Simulation summary

r2SCAN+rVV10 predicts that the HF/α-Al2O3(0001) adsorption system (7.3 molecules nm⁻², initially clean surface) (1.37 nm² supercell) (remark: a rebuilt layer, which a real surface needn't reach; from a provisional projection) has an average F–Al ICOHP of added F bonded to 2 Al of -4.90 eV and an ICOBI-derived mean bond order of F–Al bonds formed by added F having 2 Al in the first coordination shell of 0.35.